Simulation summary

RuCu2Ag (space group P3m1)
functional: PBEsol
remark: without LO-TO splitting
ω_max(Γ): 248 1/cm

As1 Cu1 Ga2 S2 (space group I4̄m2), +2% [100] uniaxial strain
functional: r2SCAN
remark: without LO-TO splitting
ω_max(Γ): 344 1/cm

hafnium tin sulfide Hf₂SnS₆ (space group P3̄m1), under 1.5 GPa pressure
functional: HSE06+D3
remark: without LO-TO splitting
ω_max(Γ): 379 1/cm

Sc2InAlN4 (space group Pm), -2% uniaxial strain along [010]
functional: PBEsol
remark: without LO-TO splitting
ω_max(Γ): 672 1/cm

intermetallic CoNi₂Ga₃ (space group P4/mmm), under 6 GPa pressure
functional: PBEsol
remark: without LO-TO splitting
ω_max(Γ): 253 1/cm

strontium platinum silicide SrPt₃Si₂ (space group P6/mmm)
functional: HSE06
remark: without LO-TO splitting
ω_max(Γ): 363 1/cm

P1 S2 (space group C2)
functional: PET-OMat-S+D3(BJ) (machine-learned potential)
remark: without LO-TO splitting
ω_max(Γ): 497 1/cm

Al5 Ga2 P4 Sb3 (space group R3m), under biaxial strain of +1.5% in the (112̄0) plane
functional: SevenNet-l3i5 (machine-learned potential)
remark: without LO-TO splitting
ω_max(Γ): 393 1/cm